Compound & Space group & System & Method & Remark & Energy of formation [eV] \\
\hline
monoclinic ordered Mg$_{0.5}$Cd$_{0.5}$Sn$_2$O$_3$ & Cm, monoclinic & V$_\text{Sn}^{×}$ (site 4 of 4), vs. pure elements, 36 atoms/cell & SevenNet-0 (machine-learned potential) & doubtful: it includes the strain energy of another functional's geometry & 1.88 \\
Cu6 Nb1 Te8 W1 & No. 115 & neutral antisite tellurium on the copper sublattice (site 2 of 3), 32-atom cell, from the pure elements & PET-OMAD-S (machine-learned potential) & - & 1.85 \\
Ta2Mo3CrC6 & P3m1 & neutral C interstitial, 48-atom cell, from the pure elements & r2SCAN+SOC & - & 0.20 \\
tetragonal VMn$_2$Al$_5$ & I4/mmm, tetragonal & v$_\text{Al}^{×}$ (next to 8 Al and 4 V), vs. pure elements, 32 atoms/cell & SOGGA & doubtful: it includes the strain energy of another functional's geometry & 1.96 \\
hexagonal Mg$_3$AlB$_8$ & P6/mmm, hexagonal & Al$_\text{Mg}^{×}$ (site 1 of 2), vs. pure elements, 48 atoms/cell & PET-MAD-S 1.6 (machine-learned potential) & - & 0.07 \\
monoclinic CaSb$_3$ & C2/m, monoclinic & Ca$_\text{Sb}^{×}$ (3-fold site), Sb-rich environment, 32 atoms per supercell & LDA & doubtful: it includes the strain energy of another functional's geometry & 0.79 \\
orthorhombic Hf$_2$CrN$_3$ & Immm, orthorhombic & H$_\text{i}^{×}$, vs. pure elements, 30 atoms/cell & HSE06 & doubtful: it includes the strain energy of another functional's geometry & 1.71 \\
orthorhombic SnClBr & Pnma, orthorhombic & V$_\text{Br}^{×}$, vs. pure elements, 24 atoms/cell & rVV10 & - & 3.09 \\
Rb2LiTiCl6 & P-3m1 & neutral Ti interstitial, 30-atom cell, from the pure elements & HSE06 & doubtful: it includes the strain energy of another functional's geometry & 1.36 \\
Mg3Sc4Cu & P4/mmm & neutral Mg-on-Sc antisite (13-fold site), 32-atom cell, from the pure elements & PBEsol & - & 0.16 \\
tetragonal Sc$_2$MoO$_6$ & P4$_2$/mnm, tetragonal & V$_\text{Mo}^{×}$, vs. pure elements, 36 atoms/cell & r2SCAN & - & 14.09 \\
hexagonal Ca$_2$Mg$_6$Y & P6/mmm, hexagonal & Ca$_\text{Mg}^{×}$, vs. pure elements, 27 atoms/cell & r2SCAN & - & 0.53 \\
MgNi2In & P4/mmm & neutral Mg-on-Ni antisite, 32-atom cell, from the pure elements & r2SCAN+rVV10 & - & 0.67 \\
trigonal Ti$_6$Bi$_2$N & P$\bar{3}$m1, trigonal & H$_\text{i}^{×}$, vs. pure elements, 27 atoms/cell & HSE06 & doubtful: it includes the strain energy of another functional's geometry & -0.90 \\
Pb7S2Se2Te3 & P-1 & neutral Se-on-Te antisite (site 2 of 2), 28-atom cell, from the pure elements & LAK & doubtful: it includes the strain energy of another functional's geometry & -0.64 \\
K4ThO4 & C2/m & neutral O interstitial, 27-atom cell, from the pure elements & LDA & doubtful: it includes the strain energy of another functional's geometry & 0.00 \\
tetragonal ordered Sn$_{0.125}$Ge$_{0.25}$Si$_{0.625}$ & I$\bar{4}$2m, tetragonal & V$_\text{Ge}^{×}$, vs. pure elements, 32 atoms/cell & HSE06 & doubtful: it includes the strain energy of another functional's geometry & 4.13 \\
trigonal Ba$_3$Ti$_2$PbO$_9$ & P$\bar{3}$m1, trigonal & V$_\text{O}^{×}$ (next to 2 Ti), vs. pure elements, 30 atoms/cell & SOGGA & doubtful: it includes the strain energy of another functional's geometry & 1.77 \\
HgZn3S4 & R3m & neutral Zn-on-Hg antisite (site 1 of 2), 48-atom cell, from the pure elements & LDA & doubtful: it includes the strain energy of another functional's geometry & -1.01 \\
Hf$_2$SnS$_6$ & - & V$_\text{Hf}^{×}$ in a sheet, vs. pure elements, 36 atoms/cell & HSE06 & - & 7.56 \\
Ge3Si & Cm & neutral Si-on-Ge antisite (site 5 of 12), 64-atom cell, Si-rich & PET-OMat-S (machine-learned potential) & - & 0.06 \\
rhombohedral Mg$_3$ZrCu$_4$ & R$\bar{3}$m, rhombohedral & Zr$_\text{Mg}^{×}$ (14-fold site), vs. pure elements, 32 atoms/cell & mBEEF & doubtful: it includes the strain energy of another functional's geometry & 0.23 \\
monoclinic Rb$_2$Li$_2$ZrTe$_4$ & C2, monoclinic & Zr$_\text{Li}^{×}$ (site 2 of 2), vs. pure elements, 36 atoms/cell & mBEEF & doubtful: it includes the strain energy of another functional's geometry & 1.49 \\
rhombohedral Sc$_2$GeTe & R$\bar{3}$m, rhombohedral & O$_\text{i}^{×}$, vs. pure elements, 28 atoms/cell & MACE-MPA-0 (machine-learned potential) & - & -2.89 \\
Ti$_2$CSi MAX phase & - & C$_\text{Si}^{×}$, vs. pure elements, 32 atoms/cell & PET-OMat-S (machine-learned potential) & - & 2.71 \\
orthorhombic Zr$_6$N$_2$O & Pnnm, orthorhombic & B$_\text{i}^{×}$, vs. pure elements, 36 atoms/cell & HSE06 & doubtful: it includes the strain energy of another functional's geometry & -0.73 \\
monoclinic TiMnO$_4$ & P2$_1$/c, monoclinic & V$_\text{O}^{×}$ (next to 2 Mn and 1 Ti), vs. pure elements, 36 atoms/cell & r2SCAN & - & 2.85 \\
monoclinic ordered Sn$_{0.125}$Si$_{0.875}$ & P2$_1$/m, monoclinic & V$_\text{Si}^{×}$ (site 6 of 7), Si-rich environment, 32 atoms per supercell & r2SCAN & - & 2.82 \\
orthorhombic TaNbWAl$_9$ & Fmm2, orthorhombic & W$_\text{Al}^{×}$ (next to 8 Al, 2 Nb and 2 Ta), vs. pure elements, 36 atoms/cell & r2SCAN & - & 1.85 \\
trigonal CdZn$_5$SeTe$_5$ & P3m1, trigonal & V$_\text{Cd}^{×}$, vs. pure elements, 48 atoms/cell & BLYP & doubtful: it includes the strain energy of another functional's geometry & 2.03 \\
orthorhombic CoNi & Pmmn, orthorhombic & V$_\text{Co}^{×}$ (next to 4 Co and 8 Ni), Ni-rich environment, 24 atoms per supercell & r2SCAN & - & 1.84 \\
MgLa2Pd2 & P4/mbm & neutral He interstitial, 30-atom cell, from the pure elements & r2SCAN & - & 1.28 \\